Computed values

ordered Sn1.25Si0.75C [P3m1] by r2SCAN+rVV10 (remark: doubtful: it includes the strain energy of another functional's geometry) -> E_form 0.50 eV per atom
MgBe7S5Se3 [P3m1] by PET-OMat-S+D3(BJ) (machine-learned potential) -> E_form -1.01 eV per atom
Hf3C2P [P-3m1] by r2SCAN+D3(BJ)-ATM -> E_form -1.23 eV per atom
BeHgZnS3 [Imm2] by DFT (LDA) -> E_form -0.72 eV per atom
HfSe2Br2 [P-1] by vdW-DF-cx (remark: doubtful: it includes the strain energy of another functional's geometry) -> E_form -1.23 eV per atom
YCo2BSi [I4mm] by DFT (r2SCAN) -> E_form -0.59 eV per atom
InBi [P63mc] by DFT (r2SCAN) -> E_form -0.07 eV per atom
In2AlP2As [P-3m1] by SG4 -> E_form -0.12 eV per atom
RbNa2TeH [P4/mmm] by MACE-MPA-0 (machine-learned potential) -> E_form -0.58 eV per atom
Sc2O [P4/nmm] by DFT (r2SCAN) -> E_form -2.09 eV per atom
V3TiC2Ge2 [P3m1] by PET-OMat-S (machine-learned potential) -> E_form -0.61 eV per atom
KInS2 [I-4m2] by DFT (LDA) -> E_form -1.10 eV per atom
chalcopyrite MgSiAs2 by hybrid DFT (HSE06) -> E_form -0.41 eV per atom
Cd4BeSeTe4 [I-4m2] by r2SCAN+rVV10+SOC -> E_form -0.50 eV per atom
ordered La3As1.5P0.5 [Cm] by MACE-MPA-0 (machine-learned potential) -> E_form -1.19 eV per atom
RbSbO2 [C2/c] by MACE-MPA-0 (machine-learned potential) -> E_form -1.65 eV per atom
ZnCdHg2Te4 [P-42m] by vdW-DF3-opt2 -> E_form -0.22 eV per atom
Hf2WN3 [Immm] by PET-MAD-S 1.6 (machine-learned potential) -> E_form -1.23 eV per atom
ZnPt2In [Cmcm] by DFT (LDA) -> E_form -0.46 eV per atom
KRb2InCl6 [R-3] by r2SCAN+D3(BJ) (remark: doubtful: it includes the strain energy of another functional's geometry) -> E_form -2.01 eV per atom
NbMo2Pt [P4/mmm] by TM -> E_form -0.15 eV per atom
GaBAsSb [Cc] by PET-OMAD-S (machine-learned potential) -> E_form 0.07 eV per atom
LiIBr2 [P63/mmc] by MACE-MPA-0 (machine-learned potential) -> E_form -0.98 eV per atom
SrCu3Ga [I4mm] by DFT (r2SCAN) -> E_form -0.13 eV per atom
ordered Mg0.2Hg0.8O [I-4] by PBEsol+D3(BJ) (remark: doubtful: it includes the strain energy of another functional's geometry) -> E_form -0.69 eV per atom
Sr3Lu2Ag2O5Se2 [I4/mmm] by DFT (LDA) (remark: doubtful: it includes the strain energy of another functional's geometry) -> E_form -2.57 eV per atom
SrHfV2O8 [P-3m1] by DFT (r2SCAN) -> E_form -3.07 eV per atom
RuPdGaAl [F-43m] by OFR2 -> E_form -0.60 eV per atom
ordered InP0.75As0.25 [P3m1] by vdW-DF3-opt2 -> E_form -0.18 eV per atom
ZrV2S2Se4 [C2/m] by hybrid DFT (HSE06) (remark: doubtful: it includes the strain energy of another functional's geometry) -> E_form -1.10 eV per atom
MgGeSe2 [P-3m1] by DFT-PBEsol -> E_form -0.69 eV per atom
AuCuIn2Se4 [I-4] by DFT (r2SCAN) -> E_form -0.47 eV per atom